{"compound": "Na3Y3PtO8", "space_group": "R-3m", "method": "r²SCAN", "electron mass (in the ab plane) [m_e]": 0.80, "electron mass (along c) [m_e]": 1.2}
{"compound": "TiCu₂Au", "space_group": "F4̄3m", "method": "r²SCAN", "electrons per atom (filled shells, Ti 3d)": 3.0, "band centre from the Fermi level (filled shells, Ti 3d) [eV]": -2.09, "electrons per atom (filled shells, Cu 3d)": 9.7, "band centre from the Fermi level (filled shells, Cu 3d) [eV]": -2.92, "electrons per atom (filled shells, Au 5d)": 9.5, "band centre from the Fermi level (filled shells, Au 5d) [eV]": -5.58}